Computed values

Compound & Symmetry & System & Functional & Volume [Å³ per atom] \\
\hline
TaZrHf2O8 & No. 25 & -0.5% equibiaxial strain in (001) & DFT-PBE & 11.1 \\
ZrGe3O8 & No. 8 & - & SevenNet-l3i5 (machine-learned potential) & 12.3 \\